Computed values

We ran EAM (force field) on Fe6CoNi2Pd3 [C2/m] and found that its average volume per atom is 13 A^3/atom.

When LaRhAl4Si2 [P4/mmm] is calculated with MS2, the average volume per atom is 18 A^3/atom.